Relaxed structures from a DFT study of these cases:
- an O vacancy with 2 N in place of 2 O beside it near the interface of amorphous Al2O3 on amorphous InGaZnO4
- an O vacancy near the interface of amorphous Al2O3 on amorphous InGaZnO4

They can include metastable forms and reference structures, such as a clean host or a free molecule. Learned potentials proposed many of the starting structures, and made any amorphous part.

A periodic cell (Al52Ga20In20N2O155Zn20, charge +6), relaxed in r2SCAN:
269
Lattice="11 0 0 0 11 0 0 0 25.6374" pbc="T T T"
O 0.243 9.927 0.246
Ga 8.289 3.72 0.276
O 7.524 9.477 0.316
O 5.517 7.143 0.389
In 2.573 3.941 0.494
Zn 3.559 0.512 0.692
Zn 6.94 0.27 0.774
Ga 5.67 5.315 1.021
O 8.919 5.303 1.087
In 3.513 7.501 1.143
In 9.385 9.113 1.073
O 5.889 3.295 1.164
In 10.903 6.141 1.152
O 1.361 7.722 1.168
O 3.824 5.355 1.426
O 9.105 2.649 1.585
Zn 10.993 2.926 1.645
O 3.15 2.199 1.697
O 3.266 9.868 1.71
O 0.43 0.996 1.758
Zn 1.396 9.676 1.843
O 0.906 4.513 2.225
O 5.717 0.326 2.422
O 8.671 10.691 2.416
Ga 5.567 2.168 2.512
O 9.593 7.541 2.546
O 6.374 5.703 2.805
Zn 8.376 5.892 2.885
Ga 10.249 0.406 3.01
O 4.292 7.769 3.126
Zn 8.679 2.982 3.391
O 0.246 9.781 3.444
Ga 2.76 2.11 3.475
In 4.21 9.972 3.559
O 6.994 2.222 3.752
Zn 4.909 4.838 3.829
O 1.026 6.807 3.805
O 4.5 2.852 3.877
Ga 1.353 4.978 3.971
Ga 10.648 8.022 3.983
In 7.297 0.02 4.118
O 9.346 4.534 4.326
Zn 2.856 7.227 4.331
In 6.006 7.446 4.334
O 2.85 0.515 4.415
O 9.962 1.577 4.4
O 1.576 3.093 4.463
O 3.177 5.293 4.608
O 5.928 9.523 4.628
Zn 1.414 10.151 4.945
O 7.927 7.042 4.974
O 2.912 8.963 5.16
Ga 5.833 2.601 5.355
Zn 10.737 3.297 5.368
O 8.706 10.139 5.44
O 6.154 4.441 5.484
O 10.666 8.271 5.795
In 8.216 5.174 5.937
O 6.743 1.12 5.961
O 0.815 4.962 5.986
O 5.023 6.964 6.176
In 2.732 4.03 6.294
In 9.733 0.654 6.363
O 4.245 2.415 6.43
Zn 2.811 0.925 6.458
In 8.636 8.373 6.585
O 0.76 10.868 6.637
Zn 0.294 6.644 6.717
O 9.889 2.665 7.036
In 3.854 8.454 6.955
Zn 5.654 5.463 7.293
O 1.89 2.455 7.406
O 9.38 6.453 7.355
O 4.138 10.632 7.357
O 1.732 7.808 7.626
In 6.365 10.955 7.599
O 7.439 4.521 7.792
O 7.013 8.966 7.84
Ga 0.768 9.401 7.753
O 8.435 0.55 8.097
O 4.01 4.44 8.086
Ga 4.328 2.561 8.296
In 8.103 2.652 8.438
O 6.046 1.955 8.645
O 10.083 9.235 8.568
In 0.396 3.027 8.681
Zn 8.625 5.572 8.966
O 4.1 8.504 9.069
O 5.722 6.213 9.228
O 1.91 9.97 9.24
Ga 3.83 10.438 9.225
O 3.462 1.416 9.545
O 9.64 3.93 9.508
Zn 2.242 7.908 9.637
In 6.209 8.212 9.615
Ga 4.251 5.261 9.77
O 10.754 1.387 9.876
O 5.606 10.475 9.943
In 9.24 10.98 9.926
Ga 9.935 8.043 9.997
O 1.993 3.863 10.064
O 8.316 7.153 10.117
Zn 1.391 0.484 10.186
O 0.466 7.104 10.252
Zn 6.052 1.34 10.557
O 7.992 1.595 10.594
O 4.794 3.706 10.72
O 3.11 6.397 10.751
Ga 3.114 2.619 11.069
In 1.139 5.436 11.208
O 9.787 9.444 11.271
In 9.369 2.922 11.439
O 7.725 4.41 11.594
O 1.928 1.306 11.78
Zn 7.764 6.337 11.843
Al 6.005 4.306 11.931
Ga 4.223 7.456 11.947
O 5.848 8.46 11.856
O 3.243 9.194 11.851
O 4.791 1.256 12.102
O 0.089 3.817 12.07
O 5.477 5.967 12.206
Zn 4.937 10.296 12.173
O 9.899 1.25 12.911
O 3.058 3.485 12.884
Ga 9.796 8.826 13.012
Ga 0.749 1.021 13.131
O 8.292 7.689 13.131
Al 1.306 3.727 13.355
O 0.478 8.024 13.401
Ga 2.189 8.99 13.358
Ga 4.575 2.27 13.607
O 5.628 3.734 13.551
Zn 4.051 5.181 13.577
O 1.224 5.438 13.575
O 3.383 7.185 13.566
Ga 6.638 8.38 13.65
O 6.125 10.136 13.91
O 1.356 10.565 14.014
N 8.559 4.372 14.167
O 1.005 2.385 14.342
N 8.375 3.307 14.345
O 9.54 9.822 14.518
Al 0.589 6.696 14.625
In 9.301 0.88 14.885
O 3.057 9.147 15.079
O 6.074 7.439 15.214
O 5.027 1.499 15.257
Al 3.45 7.455 15.423
O 4.051 5.705 15.497
Al 6.007 10.971 15.466
O 10.224 7.088 15.693
O 3.009 3.412 15.848
O 1.859 6.711 15.812
Al 1.959 10.356 15.79
Al 9.992 8.883 15.942
O 7.648 0.37 16.053
Al 1.332 2.467 16.131
Al 5.649 5.86 16.125
O 10.465 1.885 16.31
Al 2.335 5.026 16.258
O 2.211 0.969 16.36
O 0.623 4.2 16.375
Al 4.527 2.77 16.505
O 0.483 9.606 16.503
O 8.426 8.399 16.609
O 5.537 9.719 16.645
O 5.778 4.132 16.686
O 8.837 4.906 16.765
Al 9.909 3.48 16.88
Al 8.939 6.659 16.917
Al 6.697 8.344 16.882
O 8.079 2.639 17.265
O 6.876 6.401 17.3
O 4.058 7.582 17.301
Al 7.338 4.156 17.558
O 2.767 10.069 17.649
Al 7.85 0.99 17.767
Al 4.296 9.285 17.866
O 4.278 1.933 17.998
O 2.64 5.177 17.99
O 1.476 2.513 18.145
Al 2.618 0.987 18.236
Al 1.068 9.486 18.244
Al 2.959 6.82 18.536
O 6.438 0.409 18.624
O 10.182 3.364 18.644
O 1.524 7.802 18.618
O 9.347 0.638 18.673
Al 1.267 4.24 18.726
O 6.723 8.44 18.686
O 9.011 6.705 18.795
O 10.371 8.969 18.793
O 0.922 0.174 18.89
Al 10.869 1.699 18.858
O 0.113 5.585 18.923
Al 7.197 6.74 19.117
O 7.568 4.693 19.243
Al 10.88 7.314 19.307
Al 9.472 4.88 19.375
Al 5.117 1.397 19.539
O 4.569 9.388 19.608
Al 9.501 10.186 19.709
O 3.365 0.765 19.949
Al 6.344 9.869 19.866
O 3.621 6.65 20.154
O 6.023 2.768 20.425
O 1.916 4.181 20.427
O 6.085 6.287 20.385
O 8 10.034 20.497
O 0.426 1.87 20.569
Al 0.959 0.139 20.803
Al 6.173 4.531 20.831
O 1.935 9.634 20.761
O 5.704 0.329 20.945
O 0.065 7.35 21.048
Al 3.675 10.223 21.001
O 9.719 4.756 21.072
Al 2.974 5.392 21.194
Al 5.002 7.466 21.25
O 10.381 10.42 21.171
O 6.243 8.739 21.515
Al 1.301 2.959 21.571
O 4.419 4.477 21.706
Al 6.655 1.649 21.786
Al 1.618 8.132 21.818
Al 0.067 5.745 21.968
O 3.586 8.458 22.017
O 1.863 6.286 22.23
Al 7.635 9.61 22.177
O 8.272 2.355 22.258
O 7.168 4.822 22.336
Al 8.837 4.166 22.515
O 1.048 0.357 22.59
O 2.671 2.403 22.566
O 0.463 3.997 22.687
O 3.893 10.929 22.767
Al 4.152 3.249 22.94
Al 10.597 10.213 22.943
O 5.086 6.723 23.047
O 7.154 0.142 23.086
O 5.592 2.234 23.142
O 9.072 9.05 23.052
O 9.789 5.913 23.223
O 0.742 8.798 23.306
Al 2.496 0.794 23.357
Al 6.508 5.833 23.644
Al 4.126 8.124 23.666
Al 5.408 10.993 23.725
Al 8.6 1.567 23.844
Al 9.251 7.446 23.836
O 10.003 0.526 24.211
O 9.313 3.519 24.239
O 7.525 7.195 24.198
O 5.391 9.255 24.247
Al 0.081 3.942 24.379
O 4.081 3.497 24.687
O 2.833 8.073 24.813
O 2.152 0.515 25.017
Al 5.728 2.678 25.043
O 6.591 4.655 25.011
Al 1.027 8.391 25.048
O 7.489 1.981 25.198
O 0.999 5.164 25.245
Al 6.532 8.289 25.194
O 5.213 0.85 25.301
O 10.235 7.67 25.296
O 0.637 2.598 25.375
Al 0.44 0.763 25.513

A periodic cell (Al52Ga20In20N2O155Zn20, charge +6), relaxed in r2SCAN:
269
Lattice="11 0 0 0 11 0 0 0 25.6374" pbc="T T T"
O 0.243 9.928 0.247
Ga 8.29 3.72 0.275
O 7.524 9.478 0.316
O 5.517 7.144 0.388
In 2.574 3.942 0.494
Zn 3.56 0.512 0.692
Zn 6.939 0.27 0.773
Ga 5.67 5.316 1.021
O 8.92 5.304 1.087
In 3.513 7.501 1.144
In 9.385 9.113 1.073
O 5.889 3.295 1.164
In 10.904 6.142 1.152
O 1.362 7.723 1.168
O 3.825 5.356 1.427
O 9.106 2.65 1.585
Zn 10.994 2.927 1.645
O 3.151 2.2 1.697
O 3.267 9.868 1.711
O 0.43 0.996 1.758
Zn 1.397 9.677 1.843
O 0.906 4.514 2.226
O 5.717 0.327 2.422
O 8.671 10.692 2.416
Ga 5.567 2.169 2.511
O 9.593 7.541 2.547
O 6.374 5.704 2.805
Zn 8.376 5.892 2.883
Ga 10.249 0.407 3.01
O 4.293 7.77 3.126
Zn 8.679 2.983 3.391
O 0.247 9.781 3.444
Ga 2.76 2.111 3.475
In 4.211 9.973 3.559
O 6.994 2.223 3.751
Zn 4.908 4.84 3.828
O 1.026 6.808 3.806
O 4.5 2.853 3.877
Ga 1.353 4.979 3.971
Ga 10.648 8.023 3.983
In 7.298 0.021 4.117
O 9.346 4.534 4.327
Zn 2.856 7.228 4.331
In 6.007 7.447 4.334
O 2.851 0.517 4.415
O 9.962 1.578 4.4
O 1.576 3.094 4.463
O 3.177 5.294 4.609
O 5.928 9.524 4.629
Zn 1.415 10.153 4.944
O 7.927 7.044 4.975
O 2.913 8.964 5.161
Ga 5.834 2.602 5.354
Zn 10.736 3.297 5.368
O 8.705 10.14 5.441
O 6.154 4.443 5.484
O 10.666 8.272 5.796
In 8.216 5.176 5.936
O 6.745 1.122 5.961
O 0.815 4.962 5.986
O 5.024 6.965 6.177
In 2.732 4.03 6.294
In 9.734 0.654 6.363
O 4.247 2.415 6.43
Zn 2.812 0.925 6.458
In 8.636 8.374 6.586
O 0.761 10.869 6.637
Zn 0.294 6.644 6.717
O 9.89 2.665 7.036
In 3.853 8.454 6.955
Zn 5.654 5.463 7.293
O 1.892 2.455 7.406
O 9.38 6.454 7.356
O 4.14 10.632 7.357
O 1.732 7.808 7.626
In 6.365 10.955 7.596
O 7.44 4.521 7.792
O 7.014 8.967 7.843
Ga 0.768 9.401 7.751
O 8.435 0.55 8.096
O 4.011 4.44 8.085
Ga 4.329 2.561 8.296
In 8.103 2.652 8.437
O 6.046 1.954 8.645
O 10.084 9.235 8.568
In 0.398 3.026 8.681
Zn 8.626 5.572 8.966
O 4.1 8.505 9.069
O 5.722 6.213 9.229
O 1.911 9.971 9.239
Ga 3.831 10.439 9.225
O 3.462 1.417 9.544
O 9.641 3.93 9.508
Zn 2.242 7.909 9.637
In 6.209 8.211 9.616
Ga 4.251 5.26 9.77
O 10.754 1.387 9.875
O 5.604 10.474 9.949
In 9.239 10.98 9.925
Ga 9.936 8.044 9.996
O 1.994 3.863 10.065
O 8.316 7.153 10.117
Zn 1.391 0.484 10.187
O 0.466 7.104 10.252
Zn 6.051 1.341 10.556
O 7.992 1.596 10.594
O 4.795 3.705 10.719
O 3.11 6.397 10.75
Ga 3.115 2.618 11.069
In 1.139 5.436 11.207
O 9.786 9.445 11.271
In 9.37 2.922 11.438
O 7.725 4.412 11.594
O 1.927 1.306 11.779
Zn 7.77 6.337 11.844
O 3.243 9.194 11.849
Al 6.005 4.306 11.931
Ga 4.222 7.456 11.947
O 5.848 8.457 11.857
O 4.789 1.257 12.101
O 0.09 3.817 12.069
O 5.471 5.965 12.208
Zn 4.939 10.296 12.169
O 9.899 1.251 12.911
O 3.058 3.486 12.884
Ga 9.796 8.826 13.012
Ga 0.749 1.021 13.132
O 8.292 7.69 13.132
Al 1.306 3.727 13.354
O 0.478 8.024 13.401
Ga 2.19 8.99 13.358
Ga 4.577 2.27 13.608
O 5.631 3.732 13.55
Zn 4.051 5.18 13.577
O 1.223 5.439 13.576
O 3.38 7.188 13.566
Ga 6.637 8.38 13.65
O 6.125 10.137 13.909
O 1.356 10.565 14.013
N 8.558 4.369 14.169
O 1.006 2.385 14.342
N 8.372 3.305 14.346
O 9.54 9.823 14.518
Al 0.589 6.697 14.625
In 9.3 0.88 14.885
O 3.059 9.149 15.08
O 6.074 7.44 15.215
O 5.027 1.499 15.258
Al 3.449 7.456 15.423
O 4.051 5.706 15.495
Al 6.006 10.971 15.465
O 10.224 7.089 15.694
O 3.009 3.413 15.848
O 1.859 6.711 15.812
Al 1.959 10.357 15.79
Al 9.992 8.883 15.943
O 7.648 0.37 16.053
Al 1.332 2.468 16.131
Al 5.648 5.861 16.126
O 10.465 1.885 16.309
Al 2.335 5.027 16.258
O 2.211 0.97 16.36
O 0.623 4.201 16.375
Al 4.526 2.771 16.506
O 0.483 9.606 16.503
O 8.427 8.4 16.609
O 5.538 9.72 16.645
O 5.778 4.133 16.687
O 8.837 4.906 16.765
Al 9.909 3.48 16.88
Al 8.939 6.66 16.917
Al 6.697 8.345 16.883
O 8.078 2.639 17.265
O 6.876 6.401 17.301
O 4.058 7.582 17.301
Al 7.338 4.157 17.559
O 2.768 10.069 17.65
Al 7.849 0.99 17.767
Al 4.297 9.285 17.866
O 4.277 1.933 17.999
O 2.64 5.177 17.99
O 1.476 2.513 18.145
Al 2.618 0.988 18.236
Al 1.068 9.487 18.244
Al 2.96 6.821 18.536
O 6.438 0.41 18.624
O 10.182 3.364 18.644
O 1.525 7.802 18.618
O 9.347 0.638 18.673
Al 1.267 4.241 18.726
O 6.723 8.441 18.686
O 9.011 6.706 18.796
O 10.371 8.97 18.793
O 0.922 0.175 18.89
Al 10.869 1.7 18.859
O 0.113 5.585 18.923
Al 7.197 6.742 19.117
O 7.568 4.694 19.244
Al 10.88 7.314 19.307
Al 9.472 4.88 19.376
Al 5.117 1.397 19.54
O 4.57 9.389 19.608
Al 9.502 10.187 19.709
O 3.365 0.765 19.95
Al 6.345 9.87 19.866
O 3.621 6.651 20.154
O 6.023 2.769 20.424
O 1.916 4.181 20.427
O 6.086 6.289 20.385
O 8 10.034 20.497
O 0.426 1.871 20.569
Al 0.959 0.14 20.804
Al 6.173 4.532 20.831
O 1.935 9.634 20.761
O 5.705 0.33 20.945
O 0.066 7.351 21.048
Al 3.675 10.223 21.001
O 9.72 4.756 21.073
Al 2.974 5.392 21.194
Al 5.002 7.467 21.25
O 10.382 10.421 21.171
O 6.243 8.739 21.515
Al 1.302 2.96 21.571
O 4.419 4.478 21.706
Al 6.655 1.651 21.786
Al 1.618 8.132 21.818
Al 0.067 5.746 21.968
O 3.587 8.459 22.017
O 1.863 6.287 22.23
Al 7.636 9.611 22.177
O 8.272 2.356 22.257
O 7.168 4.822 22.336
Al 8.838 4.166 22.515
O 1.048 0.358 22.59
O 2.671 2.404 22.566
O 0.464 3.998 22.687
O 3.894 10.929 22.766
Al 4.152 3.249 22.94
Al 10.597 10.213 22.942
O 5.086 6.724 23.047
O 7.156 0.143 23.086
O 5.592 2.234 23.142
O 9.073 9.051 23.052
O 9.789 5.914 23.223
O 0.742 8.799 23.306
Al 2.496 0.795 23.357
Al 6.508 5.834 23.644
Al 4.127 8.126 23.666
Al 5.408 10.995 23.724
Al 8.598 1.565 23.843
Al 9.251 7.447 23.836
O 10.003 0.526 24.21
O 9.313 3.52 24.239
O 7.525 7.195 24.198
O 5.391 9.256 24.247
Al 0.082 3.943 24.379
O 4.081 3.498 24.686
O 2.834 8.074 24.813
O 2.152 0.515 25.017
Al 5.728 2.679 25.043
O 6.592 4.655 25.011
Al 1.028 8.392 25.049
O 7.49 1.982 25.198
O 0.999 5.164 25.245
Al 6.532 8.29 25.194
O 5.213 0.851 25.301
O 10.235 7.671 25.296
O 0.637 2.599 25.375
Al 0.44 0.764 25.513

A periodic cell (Al52Ga20In20N2O155Zn20, charge +5, net moment 1 μB), relaxed in r2SCAN:
269
Lattice="11 0 0 0 11 0 0 0 25.6374" pbc="T T T"
O 0.254 9.93 0.234
Ga 8.3 3.686 0.296
O 7.536 9.486 0.318
O 5.531 7.163 0.39
In 2.565 3.965 0.477
Zn 6.915 0.272 0.729
Zn 3.561 0.537 0.678
Ga 5.679 5.332 1.012
O 8.898 5.3 1.037
In 10.889 6.141 1.128
In 3.524 7.514 1.137
In 9.397 9.12 1.086
O 5.918 3.306 1.157
O 1.367 7.722 1.156
O 3.83 5.374 1.387
O 9.112 2.642 1.628
Zn 0.003 2.925 1.636
O 3.165 2.224 1.66
O 3.288 9.883 1.696
O 0.445 0.996 1.754
Zn 1.415 9.679 1.829
O 0.893 4.534 2.188
O 5.771 0.34 2.418
Ga 5.683 2.185 2.522
O 9.591 7.528 2.538
O 8.727 10.68 2.454
O 6.379 5.705 2.801
Zn 8.387 5.831 2.873
Ga 10.303 0.404 3.042
O 4.33 7.789 3.12
Ga 2.829 2.102 3.435
O 0.279 9.765 3.44
Zn 8.805 2.976 3.481
In 4.223 9.973 3.554
O 7.077 2.224 3.778
Zn 4.956 4.846 3.845
O 1.049 6.806 3.791
O 4.571 2.838 3.873
Ga 1.311 4.968 3.954
Ga 10.657 8.002 3.97
In 7.333 0.019 4.107
O 9.339 4.637 4.248
Zn 2.882 7.216 4.309
O 2.872 0.511 4.389
O 1.63 3.101 4.354
In 6.024 7.472 4.372
O 10.05 1.554 4.475
O 3.199 5.285 4.552
O 5.927 9.568 4.666
Zn 1.427 10.12 4.961
O 7.906 7.046 5.06
O 2.931 8.95 5.156
Ga 5.869 2.604 5.366
O 6.198 4.433 5.547
O 8.67 10.11 5.475
Zn 0.082 3.014 5.594
O 10.68 8.251 5.78
O 0.849 4.935 5.942
O 6.836 1.176 6.007
In 8.309 5.152 5.952
O 4.983 6.928 6.164
In 2.817 4.077 6.258
In 9.715 0.581 6.424
Zn 2.848 0.912 6.418
O 4.249 2.406 6.442
In 8.665 8.343 6.636
O 0.752 10.834 6.638
Zn 0.335 6.622 6.696
In 3.821 8.408 6.978
O 1.677 2.45 7.059
O 9.838 2.622 7.134
Zn 5.717 5.487 7.305
O 4.147 10.606 7.335
O 9.443 6.425 7.362
In 6.356 10.858 7.496
O 1.746 7.783 7.642
O 6.965 8.896 7.824
Ga 0.765 9.367 7.759
O 7.549 4.499 7.866
O 8.402 0.455 8.149
O 4.023 4.42 8.069
In 7.984 2.546 8.343
Ga 4.371 2.561 8.317
O 10.069 9.232 8.535
O 6.013 1.825 8.626
In 0.451 2.927 8.637
Zn 8.75 5.565 9.004
O 4.106 8.521 9.082
O 5.73 6.203 9.21
O 1.897 9.999 9.222
Ga 3.832 10.458 9.212
O 3.409 1.403 9.468
In 6.213 8.203 9.65
O 10.178 4.322 9.676
Zn 2.257 7.981 9.732
Ga 4.271 5.24 9.765
In 9.159 0.044 10.046
O 10.707 1.452 9.955
O 2.055 3.691 9.976
Ga 9.932 8.115 10.01
O 8.33 7.187 10.12
O 5.565 10.461 10.061
Zn 1.318 0.434 10.238
O 0.487 7.235 10.308
O 8.007 1.829 10.526
Zn 6.08 1.33 10.575
O 4.869 3.645 10.636
In 0.931 5.289 10.693
O 3.058 6.321 10.675
Ga 3.177 2.538 11.089
O 9.812 9.477 11.333
In 9.522 3.049 11.426
O 7.806 4.505 11.518
O 1.891 1.315 11.779
Al 6.08 4.289 11.844
O 3.153 9.15 11.766
Zn 7.868 6.388 11.871
Ga 4.136 7.378 11.909
O 5.765 8.39 11.91
O 4.699 1.263 12.06
Zn 4.872 10.259 12.109
O 0.173 4.115 12.236
O 5.374 5.883 12.166
O 9.899 1.338 12.883
O 3.123 3.494 12.882
Ga 9.795 8.796 13.064
Ga 0.75 1.042 13.166
O 8.233 7.728 13.192
Ga 2.154 8.952 13.322
O 5.776 3.636 13.446
Al 1.415 3.804 13.436
O 3.253 7.2 13.513
O 0.452 7.933 13.466
Ga 4.618 2.264 13.6
Zn 4.208 5.108 13.598
Ga 6.551 8.402 13.686
O 6.072 10.183 13.898
O 1.31 10.528 13.988
N 8.66 4.49 14.151
O 1.025 2.406 14.348
N 8.434 3.434 14.329
O 1.37 5.223 14.391
O 9.543 9.843 14.541
In 9.246 0.906 14.843
Al 0.635 6.761 14.819
O 3.131 9.22 15.011
O 5.009 1.554 15.282
Al 3.495 7.509 15.315
O 5.897 7.529 15.268
O 3.999 5.718 15.417
Al 5.957 0.005 15.468
O 10.226 7.117 15.817
Al 1.962 10.337 15.763
O 2.949 3.41 15.874
O 7.612 0.385 16.041
O 1.925 6.968 15.983
Al 9.964 8.918 15.996
Al 2.244 5.083 16.087
Al 1.297 2.459 16.162
O 10.401 1.9 16.268
O 2.173 0.942 16.371
Al 5.392 6.01 16.414
O 0.486 9.613 16.496
Al 4.454 2.815 16.552
O 0.571 4.159 16.632
O 8.376 8.42 16.586
O 5.504 9.771 16.674
O 5.635 4.227 16.831
O 8.798 4.915 16.81
Al 9.83 3.454 16.927
Al 8.884 6.673 16.948
Al 6.663 8.396 16.881
O 7.986 2.662 17.257
O 6.868 6.444 17.322
O 4.21 7.476 17.332
Al 7.267 4.199 17.562
O 2.768 10.005 17.642
Al 7.82 1.003 17.761
O 2.625 5.18 17.875
Al 4.307 9.254 17.894
O 4.238 1.91 18.012
Al 2.589 0.958 18.244
O 1.439 2.447 18.18
Al 1.058 9.463 18.229
Al 2.917 6.788 18.477
O 6.424 0.419 18.639
Al 1.218 4.247 18.556
O 9.327 0.625 18.653
O 10.088 3.312 18.69
O 1.509 7.794 18.652
O 6.711 8.487 18.688
O 8.976 6.725 18.825
O 10.34 8.955 18.754
O 0.903 0.135 18.905
Al 10.851 1.686 18.893
O 0.064 5.575 18.918
Al 7.182 6.791 19.136
O 7.526 4.701 19.259
Al 10.848 7.301 19.302
Al 9.436 4.864 19.378
Al 5.09 1.395 19.545
O 4.561 9.371 19.634
Al 9.49 10.175 19.695
Al 6.335 9.892 19.881
O 3.344 0.733 19.958
O 3.604 6.645 20.099
O 1.891 4.179 20.329
O 5.999 2.771 20.418
O 6.066 6.311 20.382
O 7.994 10.043 20.503
O 0.403 1.836 20.597
Al 0.948 0.113 20.811
Al 6.168 4.542 20.8
O 1.919 9.61 20.767
O 5.695 0.338 20.955
O 0.021 7.352 21.046
Al 3.647 10.201 21.012
O 9.688 4.759 21.076
Al 2.946 5.377 21.115
Al 4.975 7.478 21.231
O 10.371 10.39 21.165
Al 1.303 2.982 21.506
O 6.234 8.744 21.519
O 4.394 4.485 21.672
Al 6.643 1.665 21.776
Al 1.593 8.11 21.803
Al 0.047 5.738 21.945
O 3.575 8.451 22.012
O 8.259 2.358 22.245
O 1.849 6.273 22.173
Al 7.628 9.613 22.181
O 7.149 4.827 22.319
O 2.66 2.402 22.521
Al 8.813 4.165 22.512
O 1.045 0.314 22.598
O 0.473 3.998 22.654
O 3.881 10.925 22.766
Al 4.134 3.26 22.914
Al 10.588 10.194 22.942
O 5.076 6.73 23.038
O 7.153 0.15 23.088
O 5.581 2.248 23.129
O 9.061 9.046 23.057
O 9.791 5.903 23.23
Al 2.485 0.807 23.341
O 0.724 8.765 23.3
Al 6.492 5.838 23.629
Al 5.402 0.003 23.71
Al 4.13 8.132 23.659
Al 8.599 1.57 23.83
Al 9.25 7.439 23.836
O 9.995 0.52 24.202
O 9.308 3.507 24.222
O 7.521 7.192 24.189
O 5.398 9.264 24.241
Al 0.077 3.946 24.347
O 4.057 3.492 24.664
O 2.839 8.087 24.806
O 2.153 0.538 25.006
Al 5.722 2.711 25.025
O 6.549 4.652 24.981
Al 1.03 8.388 25.043
O 7.492 1.99 25.192
O 0.992 5.171 25.212
Al 6.544 8.299 25.188
O 5.216 0.865 25.284
O 10.228 7.677 25.298
O 0.617 2.602 25.358
Al 0.439 0.767 25.502
